{"compound": "RuTa2Ti", "space_group": "I4/mmm", "method": "PET-MAD-S 1.6 (machine-learned potential)", "Voigt–Reuss–Hill shear modulus [GPa]": 91.25, "E_VRH [GPa]": 232.9, "elastic constant C11 [GPa]": 301.5, "elastic constant C12 [GPa]": 134.7, "elastic constant C13 [GPa]": 104.3, "elastic constant C33 [GPa]": 275.5}
{"compound": "BaS3Sn", "space_group": "C2/m", "method": "PET-OMAD-S (machine-learned potential)", "Voigt–Reuss–Hill shear modulus [GPa]": 19.01, "E_VRH [GPa]": 49.32, "Poisson's ratio (Hill)": 0.297, "longitudinal wave speed cL in a polycrystal [km/s]": 3.769, "transverse elastic wave velocity in the polycrystal [km/s]": 2.026, "θD^el [K]": 229.6}
{"compound": "Al5N2PAs2", "space_group": "R3m", "method": "PBEsol", "Voigt–Reuss–Hill shear modulus [GPa]": 37.48, "E_VRH [GPa]": 99.18, "elastic constant C11 [GPa]": 131.4, "elastic constant C12 [GPa]": 65.34, "elastic constant C13 [GPa]": 61.32, "elastic constant C33 [GPa]": 219.8}
{"compound": "Cu2GeS2Te", "space_group": "Imm2", "method": "PBEsol+D3(BJ)", "Voigt–Reuss–Hill shear modulus [GPa]": 28.48, "E_VRH [GPa]": 76.09, "Poisson's ratio (Hill)": 0.336, "longitudinal wave speed cL in a polycrystal [km/s]": 4.631, "transverse elastic wave velocity in the polycrystal [km/s]": 2.302}
{"compound": "As7B4Ga3", "space_group": "R3m", "method": "PET-OMat-S (machine-learned potential)", "Voigt–Reuss–Hill shear modulus [GPa]": 58.41, "E_VRH [GPa]": 143.3, "elastic constant C11 [GPa]": 159.4, "elastic constant C12 [GPa]": 41.55, "elastic constant C13 [GPa]": 44.30, "elastic constant C33 [GPa]": 213.8}
{"compound": "CdHg2MgTe4", "space_group": "Cm", "method": "MACE-MPA-0 (machine-learned potential)", "Voigt–Reuss–Hill shear modulus [GPa]": 13.22, "E_VRH [GPa]": 35.19, "Poisson's ratio (Hill)": 0.331, "longitudinal wave speed cL in a polycrystal [km/s]": 2.957, "transverse elastic wave velocity in the polycrystal [km/s]": 1.487, "θD^el [K]": 149.8}
{"compound": "AgHg2AlTe4", "space_group": "I-42m", "method": "PBEsol", "Voigt–Reuss–Hill shear modulus [GPa]": 15.61, "E_VRH [GPa]": 42.05, "elastic constant C11 [GPa]": 59.25, "elastic constant C12 [GPa]": 39.18, "elastic constant C13 [GPa]": 39.47, "elastic constant C33 [GPa]": 56.50}
{"compound": "CdMg2OS2", "space_group": "Cm", "method": "MACE-MPA-0 (machine-learned potential)", "Voigt–Reuss–Hill shear modulus [GPa]": 19.73, "E_VRH [GPa]": 53.28, "largest normal-mode wavenumber at the simulation cell's Brillouin-zone center [cm⁻¹]": 434.0, "formation energy referenced to the P3m1 phases of CdMg2O3 and CdMg2S3 [meV per atom]": 70.06, "Poisson's ratio (Hill)": 0.350, "longitudinal wave speed cL in a polycrystal [km/s]": 5.063}
{"compound": "BaAl2S4 (barium aluminum sulfide)", "space_group": "I422", "method": "PBEsol", "Voigt–Reuss–Hill shear modulus [GPa]": 21.01, "E_VRH [GPa]": 52.83, "elastic constant C11 [GPa]": 58.80, "elastic constant C12 [GPa]": 18.77, "elastic constant C13 [GPa]": 18.87}
{"compound": "ZrGeO4", "space_group": "I41/a", "method": "PBEsol", "Voigt–Reuss–Hill shear modulus [GPa]": 92.12, "E_VRH [GPa]": 243.0, "elastic constant C11 [GPa]": 407.1, "elastic constant C12 [GPa]": 174.7, "elastic constant C13 [GPa]": 136.9}
{"compound": "BiCl6LiNa2", "space_group": "R3", "method": "PBEsol", "Voigt–Reuss–Hill shear modulus [GPa]": 8.43, "E_VRH [GPa]": 22.60, "elastic constant C11 [GPa]": 36.38, "elastic constant C12 [GPa]": 19.35, "elastic constant C13 [GPa]": 17.34}
{"compound": "Ba2O6SnZr", "space_group": "Fm-3m", "method": "PBEsol", "Voigt–Reuss–Hill shear modulus [GPa]": 95.45, "E_VRH [GPa]": 238.8, "elastic constant C11 [GPa]": 298.6, "elastic constant C12 [GPa]": 90.13, "elastic constant C44 [GPa]": 90.00}
{"compound": "I8Li2ScY", "space_group": "C2/m", "method": "PET-OMat-S+D3(BJ) (machine-learned potential)", "Voigt–Reuss–Hill shear modulus [GPa]": 7.60, "E_VRH [GPa]": 19.58, "largest normal-mode wavenumber at the simulation cell's Brillouin-zone center [cm⁻¹]": 273.5, "formation energy referenced to the P2/m phases of LiYI4 and LiScI4 [meV per atom]": 2.065, "Poisson's ratio (Hill)": 0.288}
{"compound": "Ga5InN7Sc", "space_group": "R3m", "method": "PET-MAD-S 1.6 (machine-learned potential)", "Voigt–Reuss–Hill shear modulus [GPa]": 76.54, "E_VRH [GPa]": 199.4, "elastic constant C11 [GPa]": 305.3, "elastic constant C12 [GPa]": 107.8, "elastic constant C13 [GPa]": 83.40, "elastic constant C33 [GPa]": 358.1}
{"compound": "PtPdSi4", "space_group": "P4/mmm", "method": "PET-OMAD-S (machine-learned potential)", "Voigt–Reuss–Hill shear modulus [GPa]": 12.05, "E_VRH [GPa]": 35.15, "elastic constant C11 [GPa]": 156.8, "elastic constant C12 [GPa]": 134.4, "elastic constant C13 [GPa]": 131.4, "elastic constant C33 [GPa]": 153.1}
{"compound": "AgF6HfRb", "space_group": "P312", "method": "PET-MAD-S 1.6 (machine-learned potential)", "Voigt–Reuss–Hill shear modulus [GPa]": 7.50, "E_VRH [GPa]": 20.43, "elastic constant C11 [GPa]": 42.03, "elastic constant C12 [GPa]": 31.92, "elastic constant C13 [GPa]": 16.81, "elastic constant C33 [GPa]": 24.70}
{"compound": "Pb4SeSnTe4", "space_group": "C2/m", "method": "PET-OMat-S (machine-learned potential)", "Voigt–Reuss–Hill shear modulus [GPa]": 18.93, "E_VRH [GPa]": 48.87, "largest normal-mode wavenumber at the simulation cell's Brillouin-zone center [cm⁻¹]": 109.9, "formation energy referenced to the C2/m phases of Pb5SeTe4 and Sn5SeTe4 [meV per atom]": -1.672, "Poisson's ratio (Hill)": 0.291, "longitudinal wave speed cL in a polycrystal [km/s]": 2.914}
{"compound": "ScAl5N6", "space_group": "P31m", "method": "r2SCAN", "Voigt–Reuss–Hill shear modulus [GPa]": 107.7, "E_VRH [GPa]": 273.5, "elastic constant C11 [GPa]": 356.9, "elastic constant C12 [GPa]": 147.4, "elastic constant C13 [GPa]": 120.5}
{"compound": "Cd6HgTe7", "space_group": "R3m", "method": "PBEsol", "Voigt–Reuss–Hill shear modulus [GPa]": 14.14, "E_VRH [GPa]": 38.09, "elastic constant C11 [GPa]": 64.33, "elastic constant C12 [GPa]": 32.02, "elastic constant C13 [GPa]": 28.13}
{"compound": "Sc2Se3 (scandium sesquiselenide)", "space_group": "R-3", "method": "PET-OMAD-S (machine-learned potential)", "Voigt–Reuss–Hill shear modulus [GPa]": 32.02, "E_VRH [GPa]": 77.65, "elastic constant C11 [GPa]": 88.65, "elastic constant C12 [GPa]": 22.42, "elastic constant C13 [GPa]": 25.43, "elastic constant C33 [GPa]": 81.61}
{"compound": "C3HfTi5", "space_group": "P31m", "method": "PET-OMAD-S (machine-learned potential)", "Voigt–Reuss–Hill shear modulus [GPa]": 80.94, "E_VRH [GPa]": 203.0, "elastic constant C11 [GPa]": 319.4, "elastic constant C12 [GPa]": 66.39, "elastic constant C13 [GPa]": 46.59, "elastic constant C33 [GPa]": 284.8}
{"compound": "CuTi5", "space_group": "Cmmm", "method": "MACE-MPA-0 (machine-learned potential)", "remark": "doubtful: it relaxed to a cell whose proportions differ from the given one's by over 8%", "Voigt–Reuss–Hill shear modulus [GPa]": 32.03, "E_VRH [GPa]": 87.08, "Poisson's ratio (Hill)": 0.359, "longitudinal wave speed cL in a polycrystal [km/s]": 5.286, "transverse elastic wave velocity in the polycrystal [km/s]": 2.476, "θD^el [K]": 329.0}
{"compound": "Ag8ScTa", "space_group": "P4/m", "method": "MACE-MPA-0 (machine-learned potential)", "Voigt–Reuss–Hill shear modulus [GPa]": 34.74, "E_VRH [GPa]": 93.51, "elastic constant C11 [GPa]": 138.8, "elastic constant C12 [GPa]": 82.31, "elastic constant C13 [GPa]": 86.99, "elastic constant C33 [GPa]": 122.5}
{"compound": "GaO6PSr2", "space_group": "Fm-3m", "method": "PET-OMAD-S (machine-learned potential)", "Voigt–Reuss–Hill shear modulus [GPa]": 119.9, "E_VRH [GPa]": 296.9, "Poisson's ratio (Hill)": 0.238, "longitudinal wave speed cL in a polycrystal [km/s]": 7.650, "transverse elastic wave velocity in the polycrystal [km/s]": 4.486, "θD^el [K]": 679.1}
{"compound": "Au2Mo3", "space_group": "I4/mmm", "method": "PET-OMAD-S (machine-learned potential)", "Voigt–Reuss–Hill shear modulus [GPa]": 72.26, "E_VRH [GPa]": 195.9, "elastic constant C11 [GPa]": 277.3, "elastic constant C12 [GPa]": 227.4, "elastic constant C13 [GPa]": 179.5, "elastic constant C33 [GPa]": 305.5}
{"compound": "As5Ga6N", "space_group": "P31m", "method": "PBEsol", "Voigt–Reuss–Hill shear modulus [GPa]": 46.13, "E_VRH [GPa]": 116.1, "largest normal-mode wavenumber at the simulation cell's Brillouin-zone center [cm⁻¹]": 533.5, "formation energy referenced to the P63mc phases of GaN and GaAs [meV per atom]": 78.05, "Poisson's ratio (Hill)": 0.258, "empirically predicted hardness HV [GPa]": 6.966}
{"compound": "GeRu", "space_group": "Pm-3m", "method": "r2SCAN", "Voigt–Reuss–Hill shear modulus [GPa]": 76.90, "E_VRH [GPa]": 207.7, "elastic constant C11 [GPa]": 434.1, "elastic constant C12 [GPa]": 129.8, "elastic constant C44 [GPa]": 46.89, "Poisson's ratio (Hill)": 0.350}
{"compound": "Ag2CdSe2SiTe2", "space_group": "Fmm2", "method": "PBEsol", "Voigt–Reuss–Hill shear modulus [GPa]": 14.81, "E_VRH [GPa]": 40.58, "Poisson's ratio (Hill)": 0.370, "longitudinal wave speed cL in a polycrystal [km/s]": 3.528, "transverse elastic wave velocity in the polycrystal [km/s]": 1.602, "θD^el [K]": 177.8}
{"compound": "Al6CuLa", "space_group": "P4/mmm", "method": "PET-OMAD-S (machine-learned potential)", "Voigt–Reuss–Hill shear modulus [GPa]": 32.17, "E_VRH [GPa]": 84.23, "elastic constant C11 [GPa]": 109.0, "elastic constant C12 [GPa]": 44.22, "elastic constant C13 [GPa]": 61.23, "elastic constant C33 [GPa]": 115.1}
{"compound": "MgTiF6 (magnesium fluorotitanate)", "space_group": "Fm-3m", "method": "PBEsol", "Voigt–Reuss–Hill shear modulus [GPa]": 41.07, "E_VRH [GPa]": 105.4, "elastic constant C11 [GPa]": 198.0, "elastic constant C12 [GPa]": 22.14, "elastic constant C44 [GPa]": 23.29}
{"compound": "rhombohedral BaTiO3", "space_group": "R3m", "system": "at 16 GPa", "lab value": "BaTiO3 (P4mm) at ambient pressure: shear modulus 37 GPa (298 K), Young's modulus 110 GPa, Poisson's ratio 0.325 (298 K), longitudinal speed of sound 5.65 km/s (density 5.5 g/cm3), transverse speed of sound 3.16 km/s (ceramic, poled, 90° cut to poling axis)", "method": "PET-OMAD-S (machine-learned potential)", "Voigt–Reuss–Hill shear modulus [GPa]": 140.3, "E_VRH [GPa]": 352.3, "Poisson's ratio (Hill)": 0.256, "longitudinal wave speed cL in a polycrystal [km/s]": 8.000, "transverse elastic wave velocity in the polycrystal [km/s]": 4.583, "θD^el [K]": 669.7}
{"compound": "KYF4 (potassium yttrium tetrafluoride)", "space_group": "P4/mmm", "method": "LDA", "Voigt–Reuss–Hill shear modulus [GPa]": 40.27, "E_VRH [GPa]": 103.5, "elastic constant C11 [GPa]": 163.8, "elastic constant C12 [GPa]": 63.71, "elastic constant C13 [GPa]": 41.49}